Calculated properties

Q: What does hybrid DFT (HSE06) give for tetragonal Li2PdH4 (101) (I4/mmm) (t_film = 3.7 Å)?
A: The ionization potential is 6.24 eV.

Task: estimate the PBE+D3 result for the (001) face of high-temperature clinoenstatite (MgSiO3) (t_film = 7.4 Å).
Answer: ionization potential 5.98 eV